According to r2SCAN, the (110) surface plane of Al₄Ir₃Pt [P4/mmm] (film 4.1 angstroms in thickness) has a surface energy γ of 2.28 J m⁻².